Simulation summary

ωB97M-V/SMD//B3LYP-D4 predicts that the third transition state in the aqueous cleavage of the Si-N bond of SiF3-N(CH3)SiH3 (a cluster model of SiCN) by F⁻ (3 further explicit waters, etchant at 1 mol/L, associative path; at this point: 2 H transfers) has a Si-N Wiberg bond order (bond to the leaving group) of 0.51, an intrinsic atomic orbital charge on the central Si of 1.94 e and an intrinsic atomic orbital charge on the leaving N of -0.91 e.
ωB97M-V/SMD//B3LYP-D4 predicts that the second transition state in the aqueous cleavage of the Si-N bond of SiCl(OH)2-NHSiH3 (a cluster model of nitride with leftover Cl) by two HF (3 further explicit waters, etchant at 1 mol/L, its parts already together, associative path; at this point: H transfer) has a Si-N Wiberg bond order (bond to the leaving group) of 0.63, an intrinsic atomic orbital charge on the central Si of 1.81 e and an intrinsic atomic orbital charge on the leaving N of -1.07 e.
ωB97M-V/SMD//B3LYP-D4 gives the first intermediate along the reaction coordinate for breaking the Si-N bond of Si(NHSiH3)3-NH2 (a cluster representing silicon nitride) with NH2O⁻ in aqueous medium (3 further explicit waters, etchant at 1 mol/L, associative path; at this point: adduct) a Si-N Wiberg bond order (bond to the leaving group) of 0.68.
ωB97M-V/SMD//B3LYP-D4 gives the intermediate in the aqueous cleavage of the Si-N bond of Si(OSiH3)3-NHSiH3 (a cluster model of silicon oxynitride) by OH⁻ with N(CH3)4⁺ (3 further explicit waters, etchant at 1 mol/L, its parts already together, associative path; at this point: adduct) a Si-N Wiberg bond order (bond to the leaving group) of 0.71, an intrinsic atomic orbital charge on the central Si of 1.80 e and an intrinsic atomic orbital charge on the leaving N of -1.16 e.
ωB97M-V/SMD//B3LYP-D4 predicts that the earliest transition state on the aqueous OH⁻ + N(CH3)4⁺ reaction path that cleaves the Si-N bond of the silicon nitride cluster Si(NH2)2(OH)-N(SiH3)2 (3 further explicit waters, etchant at 1 mol/L, its parts already together, associative path; at this point: Si-O forms and H transfer) has a Si-N Wiberg bond order (bond to the leaving group) of 0.67, an intrinsic atomic orbital charge on the central Si of 1.74 e, an intrinsic atomic orbital charge on the leaving N of -1.32 e and a Si-O Wiberg bond order (forming bond) of 0.16.
ωB97M-V/SMD//B3LYP-D4 gives the second saddle point for aqueous scission of the Si-N bond in Si(NHSiH3)2(NH2)-NH2 by HF2⁻ in the presence of NH4⁺ (silicon nitride cluster model) (3 further explicit waters, etchant at 1 mol/L, its parts already together, associative path; at this point: Si-N breaks) a Si-N Wiberg bond order (bond to the leaving group) of 0.14, an intrinsic atomic orbital charge on the central Si of 1.80 e and an intrinsic atomic orbital charge on the leaving N of -0.83 e.
ωB97M-V/SMD//B3LYP-D4 gives the fourth transition state in the aqueous cleavage of the Si-N bond of Si(OH)3-NH2 (a cluster model of silicon nitride) by OH⁻ (2 further explicit waters, etchant at 1 mol/L, associative path; at this point: Si-N breaks) a Si-N Wiberg bond order (bond to the leaving group) of 0.18, an intrinsic atomic orbital charge on the central Si of 1.84 e and an intrinsic atomic orbital charge on the leaving N of -0.80 e.
ωB97M-V/SMD//B3LYP-D4 predicts that the first transition state in the aqueous cleavage of the Si-N bond of SiF3-NHSiH3 (a cluster model of silicon nitride) by water (no further explicit waters, etchant at 1 mol/L, associative path; at this point: Si-O forms and H transfer) has a Si-N Wiberg bond order (bond to the leaving group) of 0.60, an intrinsic atomic orbital charge on the central Si of 2.03 e, an intrinsic atomic orbital charge on the leaving N of -1.11 e and a Si-O Wiberg bond order (forming bond) of 0.44.
ωB97M-V/SMD//B3LYP-D4 gives the first intermediate in the aqueous cleavage of the Si-N bond of SiF3-N(CH3)2 (a cluster model of SiCN) by HF (3 further explicit waters, etchant at 1 mol/L, associative path; at this point: adduct) a Si-N Wiberg bond order (bond to the leaving group) of 0.71, an intrinsic atomic orbital charge on the central Si of 1.99 e and an intrinsic atomic orbital charge on the leaving N of -0.70 e.
ωB97M-V/SMD//B3LYP-D4 predicts that intermediate no. 3 in the hydrolytic cleavage, with H3PO4 assistance, of the Si-N bond of SiF3-NHSi(NH2)3, a silicon-nitride cluster model, in water (3 further explicit waters, etchant at 1 mol/L, associative path; at this point: adduct) has a Si-N Wiberg bond order (bond to the leaving group) of 0.45, an intrinsic atomic orbital charge on the central Si of 2.01 e, an intrinsic atomic orbital charge on the leaving N of -0.97 e and a Si-O Wiberg bond order (new bond) of 0.72.
ωB97M-V/SMD//B3LYP-D4 gives the fourth transition state in the aqueous cleavage of the Si-N bond of Si(OSiH3)(NH2)2-NHSiH3 (a cluster model of silicon oxynitride) by HF with H3PO4 (3 further explicit waters, etchant at 1 mol/L, its parts already together, associative path; at this point: 2 H transfers) a Si-N Wiberg bond order (bond to the leaving group) of 0.59, an intrinsic atomic orbital charge on the central Si of 1.79 e and an intrinsic atomic orbital charge on the leaving N of -1.08 e.
ωB97M-V/SMD//B3LYP-D4 gives the second transition state in the aqueous cleavage of the Si-N bond of Si(NHSiH3)2(OH)-NHSiH3 (a cluster model of silicon nitride) by F⁻ with NH4⁺ (3 further explicit waters, etchant at 1 mol/L, its parts already together, associative path; at this point: H transfer) a Si-N Wiberg bond order (bond to the leaving group) of 0.57, an intrinsic atomic orbital charge on the central Si of 1.77 e and an intrinsic atomic orbital charge on the leaving N of -1.03 e.